First-principles data

| Compound | Space group | System | Method | Result |
|---|---|---|---|---|
| monoclinic VZr2HfN4 | Cm, #8 | +0.75% strain applied along the [100] axis | GGA-PBEsol | lattice constant a 5.499 Å; cell parameter along the b axis 3.149 Å; unit-cell parameter c 10.29 Å; theoretical density 8.868 g/cm^3; mean nearest-neighbour (NN) spacing 2.198 Å; minimum first-shell coordination distance d_min of N 2.122 Å |
| monoclinic PbAg2SiSe2Te2 | C2, #5 | - | HSE06 hybrid DFT | theoretical density 6.208 g/cm^3; mean nearest-neighbour (NN) spacing 2.515 Å; lattice constant a 11.10 Å; cell parameter along the b axis 7.427 Å; unit-cell parameter c 7.040 Å; lattice parameter β (conventional cell) 127.2 degrees |